Calculated properties

Hf2TaIr [P4/mmm], (110) surface, 9.2 Å film; HSEsol; work function: 4.38 eV
(001)-oriented tetragonal CoCu2 surface [I4/mmm], 11.0 Å thick film; DFT (PBEsol); mean distance to the nearest neighbour: 2.452 Å; distance between the film's outermost nuclei: 9.048 Å; shortest distance between two atoms: 2.452 Å